Computed values

orthorhombic As2 In5 P1 Sb2 in Imm2 was studied in PBE, where its formation energy per atom equals -0.17 eV/atom.

Li2PbIn in I4/mmm was studied in PET-MAD-S 1.6 (machine-learned potential), where its formation energy per atom equals -0.33 eV/atom.

hexagonal zirconium monocarbide in P63mc was studied in PBE (remark: doubtful: it includes the strain energy of another functional's geometry), where its formation energy per atom equals -0.38 eV/atom. Experimentally, ZrC (Fm-3m) has a formation enthalpy of -1.05 eV/atom (298 K).

layered perovskite KLaTiO4 was studied in PBEsol, where its formation energy per atom equals -3.11 eV/atom.

tetragonal Co4 Cu1 Ni3 in P-4m2 was studied in MACE-MPA-0 (machine-learned potential), where its formation energy per atom equals 0.04 eV/atom.

Within LDA, tetragonal B2 Os1 Re2 in P4/mbm (remark: doubtful: it includes the strain energy of another functional's geometry) is found to have a formation energy per atom of -0.06 eV/atom.

trigonal Ag1 F3 Hg2 in P-3m1 was studied in PBE (remark: doubtful: it includes the strain energy of another functional's geometry), where its formation energy per atom equals -0.88 eV/atom.

Within LDA, PbZnSSe in P3m1 is found to have a formation energy per atom of -0.44 eV/atom.

Within PET-OMat-S+D3(BJ) (machine-learned potential), In2Sb2S3Te3 in Cm is found to have a formation energy per atom of -0.33 eV/atom.

trigonal Ga2 In2 P3 Sb1 in P3m1 was studied in PBE (remark: doubtful: it includes the strain energy of another functional's geometry), where its formation energy per atom equals -0.16 eV/atom.

GaAl3B2N6 in P3m1 was studied in PET-MAD-S 1.6 (machine-learned potential), where its formation energy per atom equals -1.07 eV/atom.

HfO2 in P3121 was studied in SevenNet-l3i5 (machine-learned potential), where its formation energy per atom equals -3.28 eV/atom. In the lab, HfO2 (phase not stated) shows a formation enthalpy of -271.1 kcal/mol (298 K).